Calculated properties

compound, symmetry, case, functional, theoretical E_gap [eV], observed
K2LiSb (potassium lithium antimonide), R3m, -, HSEsol, 1.18, -
tin(II) oxide, Pmn21, -, LDA, 1.22, "SnO (P4/nmm): band gap 0.7 eV (indirect, approximate)"
MgAg2SnTe4 (magnesium silver tin telluride), I-42m, -, LDA, 0.00, -
CaIr2SiGe, I4mm, "+2% biaxial strain in the (100) plane, other dimensions held", PBEsol, 0.00, -